transition-state theory with Eckart tunneling on ωB97M-V//ωB97X-D3(BJ) gives the gas-phase addition reaction between W((CH3)3CN)2(N(CH3)2)2 and NH3 that gives W((CH3)3CNH)((CH3)3CN)(N(CH3)2)2(NH2) (remark: not checked against measurements; may be far slower at low pressure) a log₁₀ of the second-order rate constant (cm³ molecule⁻¹ s⁻¹) in the infinite-pressure limit at 100 °C of -26.6, a log₁₀ of the second-order rate constant (cm³ molecule⁻¹ s⁻¹) in the infinite-pressure limit at 200 °C of -24.2, a log₁₀ of the second-order rate constant (cm³ molecule⁻¹ s⁻¹) in the infinite-pressure limit at 300 °C of -22.5 and a log₁₀ of the second-order rate constant (cm³ molecule⁻¹ s⁻¹) in the infinite-pressure limit at 400 °C of -21.3.

HSE06 on r2SCAN geometries gives the O atom (of those within 4 Å) whose 1s level changes most at an O vacancy (charge +2) in amorphous In-Zn oxide (In:Zn = 1:1) (remark: such values missed their lab check; a learned potential made the glass; some sites aren't minima in HSE06; some sites include a lasting rearrangement of the glass) an average absolute ¹⁷O quadrupole coupling constant C_Q for the 8 sites where O is bonded to 3 In and 1 Zn of 2.55 MHz and an average absolute ¹⁷O quadrupole coupling constant C_Q for the 6 sites where O is bonded to 1 In and 3 Zn of 2.94 MHz.

DD-r2SCAN gives Lu on Hf's site next to Sn on Hf's site in monoclinic HfO2 [P21/c] (in its lowest form at each charge) (remark: not checked against measurements) a transition level ε(+/0) measured from the VBM of 0.80 eV, a pressure derivative of the (+1/0) level position above the valence-band maximum of -3 meV/GPa and a pressure coefficient of the (+1/0) transition level relative to the conduction band, as depth below the CBM of 11 meV/GPa.

a mean-field microkinetic model on r2SCAN+rVV10//rev-vdW-DF2 (worse than guessing on published processes) gives Ir deposition on an Ir(111) substrate by thermal ALD with sequential exposures to IrCl(CO)3 and then Zn(C2H5)2 (doses: 10 Pa for 2 s then 100 Pa for 10 s, with 5 s purges) (remark: this model missed its lab check; the model has no sink for the precursor's carbon, so any that stays limits growth; the cycles deposit an excess of the co-reactant's metal, off the film's composition, with solid C favoured; the co-reactant alone keeps depositing its own metal; the outcome rests on a by-product's vapour pressure, which is very unsure) a net Ir deposition per ALD cycle at 200 °C of 30 atoms/nm².

HSE06+D3(BJ)//r2SCAN+rVV10 gives a single Zn adatom on α-cristobalite SiO2(101) with 2.4 OSiMe3 and 2.4 OH per nm² (unreacted with the surface) (remark: the same calculation in r2SCAN+rVV10 missed its lab check; an atom lies within the surface) an energy released on adsorbing a free atom from vacuum (positive if exothermic) of 0.39 eV.

DFT-HSE06 gives a Zn substitutional on Y (Zn(Y)) in cubic Y2O3 (charge +1, spin 1, on the Y site with 6 O at a mean 2.28 Å, about C2 symmetry, nucleus: O with 3 Y at 2.26 to 2.36 Å, with the most spin, mean of 2 alike) (remark: a lower, rearranged state exists) an a_iso(¹⁷O) of -20.8 MHz, a ¹⁷O anisotropic HFCC A_aniso (A∥ = A_iso + 2A_aniso) of -61.1 MHz, a CQ(¹⁷O) of -14.9 MHz, an electric field gradient asymmetry parameter of 0.06, a Voronoi spin population of the atom of 0.831 electrons and a Ns↑ − Ns↓ in the atom's PAW sphere of 0.011 electrons.

DFT-r2SCAN gives an In atom (neighbours O at 2.09, 2.12, 2.13, 2.26, 2.35 and 2.62 Å; nearest metal Ga at 3.10 Å; 5.3 Å from the defect) at an O vacancy (charge +1; the missing O was bonded to 1 In and 2 Ga; nearest metals Ga at 2.0 Å, In at 2.0 Å, Ga at 2.5 Å, Ga at 3.0 Å and Ga at 3.4 Å) in non-crystalline In-Ga oxide of metal composition In:Ga = 1:2 (remark: not checked against measurements; a learned potential made the glass; this method's Ga and In couplings were 30 to 70% too small in two measured radicals; the isotropic part lacks core polarization; this form is never the stable one in HSE06) an isotropic ¹¹⁵In HFCC of 93.6 MHz, a smallest-magnitude principal value of the ¹¹⁵In hyperfine tensor of 92.4 MHz, an A_mid(¹¹⁵In) (hyperfine principal value of intermediate magnitude) of 92.6 MHz and a ¹¹⁵In A-tensor principal value (largest by absolute value) of 95.9 MHz.

PBEsol on HSE06 geometries predicts that Al on C's site next to O on C's site in C [Fd-3m] (charge 0, spin 1/2, about Cs symmetry, nucleus: Al with 1 O at 1.71 Å and 3 C at 1.77 to 1.80 Å, part of the defect, 2.66 Å from the atom with the most spin) (remark: the isotropic part lacks core polarization) has an isotropic ²⁷Al HFCC of -0.73 MHz and an axial part b of the aluminum-27 hyperfine interaction (A∥ = A_iso + 2b) of 1.37 MHz.